DFT results

[rev-vdW-DF2] subsurface interstitial F under the Al/Ir-terminated IrAl(110) surface, the most weakly bound atom of an adsorbed layer of 5.9 F atoms/nm² (3 per cell), with the others left on the surface, most stable site up to 2.15 Å deep (remark: this method missed its lab check on pure metals; a whole plane shifted sideways, so it may depend on the slab's size): energy referenced to fluorine adsorbed on the surface = 4.90 eV
[optB88-vdW//rev-vdW-DF2] Ni(CH3CH(CH2)NC(CH3)NCH(CH3)CH3)(iPr-amd) adsorbed on Ni/Si-terminated NiSi(010) (axes b < a < c), iPr-amd: N,N'-diisopropylacetamidinate (remark: the same calculation in rev-vdW-DF2 missed its lab check; the surface itself rearranges; some starts fell apart, so it may be short-lived): E_form using solid Ni and CH4, NH3 and H2 gases as references = 9.90 eV